| compound | case | method | remark | core-level C 1s binding energy (from the vacuum level of the adsorbate-free surface, calibrated to one measured line) [eV] |
|---|---|---|---|---|
| aminated m-HfO₂(001) (3.8 μ-NH₂ nm⁻², 3.8 μ-OH nm⁻²) | C atom (bonded to H and 2 O) of intact adsorbed HCOOH, coverage 0.95 per nm² | PBEsol ΔSCF on r2SCAN+rVV10 geometries | its lab check passed, but had no case like this; the surface is metastable, as it has a lower form; at best metastable, as a reacted form is lower; less sure, as electrons probably drifted into a level that the hole pulls down | 293.69 |